Simulation summary

B2GP-PLYP-D3(BJ)//ωB97X-D3(BJ) gives gaseous MoF5 (name: molybdenum pentafluoride) (remark: not checked against measurements) a vertical ionization energy of 10.19 eV, an adiabatic ionization energy of 9.97 eV, a vertical electron affinity of 2.58 eV, an adiabatic electron affinity of 3.25 eV and an anion vertical detachment energy of 3.77 eV. CCSD(T)//ωB97X-D3(BJ) gives gaseous LaHCl2 (name: dichlorohydridolanthanum) (remark: not checked against measurements) a vertical ionization energy of 9.48 eV, an adiabatic ionization energy of 8.74 eV, a vertical electron affinity of 1.20 eV, an adiabatic electron affinity of 1.29 eV and an anion vertical detachment energy of 1.39 eV. r2SCAN-D4//ωB97X-D3(BJ) predicts that gaseous P(NMe2)3 (name: tris(dimethylamino)phosphine) (remark: not checked against measurements) has a vertical ionization energy of 7.12 eV and an adiabatic ionization energy of 6.43 eV. CCSD(T)//ωB97X-D3(BJ) predicts that gaseous AlMe(OSiMe3) (name: methyl(trimethylsiloxo)aluminium) (remark: not checked against measurements) has a vertical ionization energy of 7.18 eV, an adiabatic ionization energy (the cation is rearranged) of 6.25 eV, a vertical electron affinity of 0.92 eV, an adiabatic electron affinity of 1.25 eV and an anion vertical detachment energy of 1.59 eV. ωB97M-V//ωB97X-D3(BJ) predicts that gaseous In(NMe2)3 (name: tris(dimethylamido)indium) (remark: not checked against measurements) has a vertical ionization energy of 7.54 eV, an adiabatic ionization energy of 7.05 eV, an adiabatic electron affinity of 0.86 eV and an anion vertical detachment energy of 1.64 eV. B2GP-PLYP-D3(BJ)//ωB97X-D3(BJ) predicts that gaseous IrH2 (name: iridium dihydride) (remark: not checked against measurements) has a vertical ionization energy of 8.87 eV, an adiabatic ionization energy of 8.80 eV and a vertical electron affinity of 1.01 eV. ωB97M-V//ωB97X-D3(BJ) gives gaseous TeF (name: tellurium monofluoride) (remark: not checked against measurements) a vertical ionization energy of 9.24 eV, an adiabatic ionization energy of 9.19 eV, a vertical electron affinity of 2.00 eV and an anion vertical detachment energy of 2.17 eV. B2GP-PLYP-D3(BJ)//ωB97X-D3(BJ) gives gaseous As(NH2)2 (name: diamidoarsenic) (remark: not checked against measurements) a vertical ionization energy of 6.94 eV, an adiabatic ionization energy of 6.31 eV, an adiabatic electron affinity of 0.57 eV and an anion vertical detachment energy of 0.88 eV. PBE0-D3(BJ)//ωB97X-D3(BJ) gives gaseous GeH2(thf) (name: dihydrido(tetrahydrofuran)germanium) (remark: not checked against measurements) a vertical ionization energy of 7.78 eV, an adiabatic ionization energy of 6.97 eV, an adiabatic electron affinity (the anion is in loosely held pieces) of 0.70 eV and an anion vertical detachment energy (the anion is in loosely held pieces) of 1.41 eV. r2SCAN-D4//ωB97X-D3(BJ) gives gaseous Ru(MeCp)(dmpd) (name: (2,4-dimethylpentadienyl)(methylcyclopentadienyl)ruthenium) (remark: not checked against measurements) a vertical ionization energy of 6.90 eV and an adiabatic ionization energy of 6.45 eV. ωB97M-V//ωB97X-D3(BJ) gives gaseous Ti(allyl)Cl3 (name: (allyl)trichlorotitanium) (remark: not checked against measurements) a vertical ionization energy of 9.24 eV, an adiabatic ionization energy (the cation is rearranged) of 8.49 eV, a vertical electron affinity of 2.16 eV, an adiabatic electron affinity of 2.64 eV and an anion vertical detachment energy of 2.98 eV. r2SCAN-D4//ωB97X-D3(BJ) predicts that gaseous TeBr(NH2) (name: amidobromotellurium) (remark: not checked against measurements) has a vertical ionization energy of 8.26 eV, an adiabatic ionization energy of 8.11 eV, a vertical electron affinity of 0.42 eV, an adiabatic electron affinity of 1.64 eV and an anion vertical detachment energy of 2.58 eV. r2SCAN-D4//ωB97X-D3(BJ) gives gaseous TiF4(thf) (name: tetrafluoro(tetrahydrofuran)titanium) (remark: not checked against measurements) a vertical ionization energy of 10.71 eV, an adiabatic ionization energy (the cation is in loosely held pieces) of 9.44 eV, a vertical electron affinity of 0.26 eV, an adiabatic electron affinity of 0.69 eV and an anion vertical detachment energy of 1.58 eV. CCSD(T)//ωB97X-D3(BJ) predicts that gaseous SnOBr2 (name: dibromooxotin) (remark: not checked against measurements) has a vertical ionization energy of 10.15 eV, an adiabatic ionization energy of 9.70 eV, a vertical electron affinity of 1.70 eV, an adiabatic electron affinity of 2.92 eV and an anion vertical detachment energy of 3.98 eV. ωB97M-V//ωB97X-D3(BJ) predicts that gaseous Co(MeCp)(CO) (name: carbonyl(methylcyclopentadienyl)cobalt) has a vertical ionization energy of 7.34 eV. CCSD(T)//ωB97X-D3(BJ) gives gaseous GeH2Me (name: dihydrido(methyl)germanium) (remark: not checked against measurements) a vertical ionization energy of 8.16 eV, an adiabatic ionization energy of 7.32 eV, a vertical electron affinity of 0.79 eV, an adiabatic electron affinity of 1.41 eV and an anion vertical detachment energy of 1.95 eV. PBE0-D3(BJ)//ωB97X-D3(BJ) predicts that gaseous GaMeI2 (name: diiodo(methyl)gallium) has a vertical ionization energy of 9.07 eV. ωB97M-V//ωB97X-D3(BJ) gives gaseous Cu(dmap)2 (name: bis(1-dimethylamino-2-propoxo)copper) (remark: not checked against measurements; far from the other functionals) a vertical ionization energy of 7.20 eV. ωB97M-V//ωB97X-D3(BJ) gives gaseous c-C3H6 (name: cyclopropane) a vertical ionization energy of 10.86 eV and an adiabatic ionization energy of 9.70 eV. B2GP-PLYP-D3(BJ)//ωB97X-D3(BJ) predicts that gaseous BMe2(OtBu) (name: (tert-butoxy)dimethylborane) (remark: not checked against measurements) has a vertical ionization energy of 9.89 eV and an adiabatic ionization energy of 9.09 eV. PBE0-D3(BJ)//ωB97X-D3(BJ) predicts that gaseous InOF (name: fluorooxoindium) (remark: not checked against measurements) has a vertical ionization energy of 9.88 eV, an adiabatic ionization energy of 9.66 eV, a vertical electron affinity of 1.14 eV, an adiabatic electron affinity of 2.06 eV and an anion vertical detachment energy of 2.99 eV. B2GP-PLYP-D3(BJ)//ωB97X-D3(BJ) gives gaseous MnO (name: manganese monoxide) a vertical ionization energy of 8.59 eV. PBE0-D3(BJ)//ωB97X-D3(BJ) gives gaseous BMe(NH3) (name: ammine(methyl)boron) (remark: not checked against measurements) a vertical ionization energy of 6.11 eV and an adiabatic ionization energy of 5.63 eV. r2SCAN-D4//ωB97X-D3(BJ) predicts that gaseous Si(nBu)F3 (name: butyltrifluorosilane) (remark: not checked against measurements) has a vertical ionization energy of 10.76 eV and an adiabatic ionization energy of 9.85 eV. ωB97M-V//ωB97X-D3(BJ) gives gaseous FeH2(CO)4 (name: tetracarbonyldihydridoiron) (remark: not checked against measurements) a vertical ionization energy of 9.19 eV. ωB97M-V//ωB97X-D3(BJ) predicts that gaseous AlH2(NHMe) (name: dihydrido(methylamido)aluminium) has a vertical ionization energy of 9.16 eV. B2GP-PLYP-D3(BJ)//ωB97X-D3(BJ) predicts that gaseous ReO2F (name: fluorodioxorhenium) (remark: not checked against measurements; spin-contaminated) has a vertical ionization energy of 10.90 eV. r2SCAN-D4//ωB97X-D3(BJ) gives gaseous TiCl4(OH2) (name: aquatetrachlorotitanium) (remark: not checked against measurements) a vertical ionization energy of 10.47 eV, an adiabatic ionization energy of 9.87 eV, a vertical electron affinity of 1.82 eV, an adiabatic electron affinity of 2.44 eV and an anion vertical detachment energy of 2.83 eV. ωB97M-V//ωB97X-D3(BJ) gives gaseous Ti(NMe2)(OH)2 (name: (dimethylamido)dihydroxotitanium) (remark: not checked against measurements) a vertical ionization energy of 6.86 eV and an adiabatic ionization energy of 6.65 eV. ωB97M-V//ωB97X-D3(BJ) gives gaseous WOCl4(AsH3) (name: (arsine)tetrachlorooxotungsten) (remark: not checked against measurements) a vertical ionization energy of 10.38 eV, a vertical electron affinity of 3.41 eV and an anion vertical detachment energy of 3.90 eV. PBE0-D3(BJ)//ωB97X-D3(BJ) predicts that gaseous GaCl(OH2) (name: aquachlorogallium) (remark: not checked against measurements) has a vertical ionization energy of 9.25 eV, an adiabatic ionization energy of 8.55 eV, an adiabatic electron affinity (the anion is in loosely held pieces) of 0.41 eV and an anion vertical detachment energy (the anion is in loosely held pieces) of 0.85 eV. ωB97M-V//ωB97X-D3(BJ) predicts that gaseous RhCp(C2H4)(CO) (name: carbonyl(cyclopentadienyl)(ethylene)rhodium) (remark: not checked against measurements) has a vertical ionization energy of 7.51 eV, an adiabatic ionization energy of 7.03 eV, an adiabatic electron affinity of 0.14 eV and an anion vertical detachment energy of 0.85 eV.